The (010) surface of beta-B2O3 in Cmc21, No. 36 (4.6 Å film) was studied in HSE06, where its electron affinity equals 0.8 eV. Neutral Pb_Ga (site 1 of 2) in rhombohedral Ga2PbBr6 in R3, No. 146 (36-atom cell, from the pure elements) was studied in LDA (remark: doubtful: it includes the strain energy of another functional's geometry), where its E_f equals 0.7 eV. Within r2SCAN, orthorhombic InGa5Al2P2As6 in Fmm2, No. 42 is found to have a m_e* of 0.10 mₑ. Within OFR2, Cd substituting for Ga in Ba2Pt5Ga4 in Fmmm (1 in 12) (remark: doubtful: it includes the strain energy of another functional's geometry) is found to have a substitution energy E_sub of 0.8 eV. Within HSE03, the (100) surface of monoclinic Fe2Pd8Sb in C2/m, No. 12 (20.0 Å film) is found to have a calculated band-gap energy of 0.0 eV. Within HSE06, Rh_Ir in monoclinic Ca2La2Ir in P2/m, No. 10 (1 in 6) is found to have a density of states within about 0.4 eV of the Fermi energy of 0.729 states/eV per atom. orthorhombic Sr4O2TeSe in Amm2, No. 38 was studied in PBEsol, where its one-third of the trace of the high-frequency dielectric tensor equals 5.012 and its polarization-averaged long-wavelength refractive index equals 2.239. Within SG4, orthorhombic V5Ge in Cmmm, No. 65 (remark: doubtful: it includes the strain energy of another functional's geometry) is found to have a formation energy per atom of -0.2 eV atom⁻¹. Within EAM (force field), monoclinic Co5Ni4Cu2Ag in Cm, No. 8 is found to have a B_0 of 143 GPa. Neutral Au_Bi in rhombohedral CaAuBi in R-3m, No. 166 (24-atom cell, from the pure elements) was studied in BLYP (remark: doubtful: it includes the strain energy of another functional's geometry), where its E_f equals 0.2 eV. F_N in cubic MoN in Pm-3m, No. 221 (1 in 12) was studied in r2SCAN+rVV10, where its density of states within about 0.4 eV of the Fermi energy equals 0.383 states/eV per atom. The (100) surface of tetragonal Cd3SnSe4 in I-42m, No. 121 (9.4 Å film) was studied in PBEsol, where its calculated band-gap energy equals 0.0 eV. Bi_Te in trigonal MgZn3Se3Te in P3m1, No. 156 (1 in 4) was studied in r2SCAN (remark: doubtful: the moment doesn't fit the electron count, so bands are partly filled on this k-mesh), where its net μ_spin per cell equals 0.556 Bohr magnetons and its max. atomic spin moment m_s equals 0.138 Bohr magnetons. Within SG4, monoclinic Ta5Pt in C2/m, No. 12 (remark: doubtful: it includes the strain energy of another functional's geometry) is found to have a formation energy per atom of -0.3 eV atom⁻¹. Within r2SCAN, neutral N_C in monoclinic Zr7C2N5 in C2/m, No. 12 (42-atom cell) is found to have a density of states within about 0.4 eV of the Fermi energy of 0.282 states/eV per atom. orthorhombic PbSn3Te2Se2 in Cmmm, No. 65 was studied in PBEsol, where its mean atomic volume equals 29 Å³ per atom. hexagonal Mg2NiAl3 in P63/mmc, No. 194 was studied in MS-B86bl (remark: doubtful: it includes the strain energy of another functional's geometry), where its formation energy per atom equals -0.2 eV atom⁻¹. Within r2SCAN, a neutral Ar interstitial in Mg12AuIn3 in P4/mmm (32-atom cell) is found to have a density of states within about 0.4 eV of the Fermi energy of 0.366 states/eV per atom. Within optPBE-vdW, neutral Si_i in trigonal Ge2Si5C5 in P3m1, No. 156 (48-atom cell) is found to have a density of states within about 0.4 eV of the Fermi energy of 0.100 states/eV per atom. NbWAl6 in C2/m was studied in optB88-vdW, where its density of states within about 0.4 eV of the Fermi energy equals 0.390 states/eV per atom. Within HSE06, the (010) surface of monoclinic SnSi8C in Cm, No. 8 (5.6 Å film) (remark: doubtful: the run may have ended in a false, metastable or unconverged electronic or spin state) is found to have a WF of 4.8 eV. orthorhombic Fe2CoNi3 in Cmmm, No. 65 was studied in r2SCAN+rVV10 (remark: doubtful: it includes the strain energy of another functional's geometry), where its formation energy per atom equals -0.1 eV atom⁻¹. Within r2SCAN+D3(BJ), AsPTe3 in C2/m is found to have a formation energy per atom of 0.1 eV atom⁻¹. Within r2SCAN+rVV10, the (010) surface of orthorhombic SrNiF4 in Cmc21, No. 36 (21.5 Å film) (remark: not the ground state; doubtful: it includes the strain energy of another functional's geometry) is found to have a surface energy σ of 0.6 J m⁻².